First-principles data

With r2SCAN+rVV10, we obtain for Fd-3m La2Hf2O7(110) on P-43m Cu3VS4(110) a work of separation of 0.82 J/m², a shortest interatomic distance across the interface of 1.88 angstrom and an interface dipole of -0.87 eV.

Calculations on orthorhombic dicobalt silicide (101) on top of monoclinic lanthanum disilicate (001) with r2SCAN+rVV10 (remark: this method failed a lab check: work of separation) yield a work of separation of 1.45 J/m².

Calculations on tetragonal dicobalt boride (101) on top of titanium disilicide (111) [Fddd] with r2SCAN+rVV10 yield a work of separation of 4.33 J/m², a shortest interatomic distance across the interface of 2.07 angstrom and a contact potential difference (CPD) of 0.09 eV.

Calculations on I41/a CaWO4(001) on Pca21 ZrO2(100) with r2SCAN+rVV10 yield a work of separation of 2.23 J/m², a shortest interatomic distance across the interface of 2.20 angstrom and an interface dipole of -0.28 eV.

Calculations on the interface between platinum(111) and diplatinum silicide (101) with r2SCAN+rVV10 yield a work of separation of 3.02 J/m², an interfacial work of adhesion (bounded above by 2γ of the metal) of 3.02 J/m², a wetting angle of 64 degrees and an interfacial spacing d of 2.15 angstrom.

Calculations on the interface between indium(101) and graphite-type carbon(0001) with r2SCAN+rVV10 (remark: this method failed its lab check) yield a work of separation of 0.36 J/m², an interfacial work of adhesion (bounded above by 2γ of the metal) of 0.36 J/m² and a wetting angle of 107 degrees. When In on C (graphite) is measured, the work of adhesion is 0.105 J/m² (liquid metal, contact angle).

Calculations on the interface between tin(100) and palladium monosilicide (111) with r2SCAN+rVV10 yield a work of separation of 1.53 J/m², an interfacial work of adhesion (bounded above by 2γ of the metal) of 1.19 J/m², a wetting angle of 0 degrees and an interfacial spacing d of 1.79 angstrom.

Calculations on gallium selenide (0001) [P6̄m2] on top of hexagonal tungsten disulfide (0001) with r2SCAN+rVV10 yield a work of separation of 0.26 J/m², a shortest interatomic distance across the interface of 3.50 angstrom and an interface dipole of -0.05 eV.